DFT results

Calculations on a 2D sheet of Janus SnSSe (1-layer slab) with DFT (LDA) (remark: doubtful) yield a conduction band minimum below the vacuum level of 5.67 eV.
Calculations on the (100) surface plane of tetragonal Mg<sub>3</sub>H<sub>2</sub>Cl<sub>4</sub> [I4/mmm] (14.6 Å thick film) with DFT (PBEsol) yield a conduction band minimum below the vacuum level of 3.39 eV.
Calculations on a 2D sheet of CdI2-type hafnium diselenide (3L) with PBE+D3(BJ) yield a conduction band minimum below the vacuum level of 5.07 eV.
Calculations on the (10-10) surface of LiI [P63mc] (7.9 Å film) with PBE+D2 yield a conduction band minimum below the vacuum level of 2.13 eV. In experiments on LiI (Fm-3m), the electron affinity is 1.4 eV.